formula	symmetry	case	method	remark	result
CsK3S2	P-4m2	-	GGA-PBEsol	-	ΔHf -1.05 eV/atom
ordered NbAs0.125P0.875	Cmm2, No. 35	biaxial ε∥ = +0.8%, (010) plane	GGA-PBEsol	without LO-TO splitting	highest optical phonon frequency at Γ 400 1/cm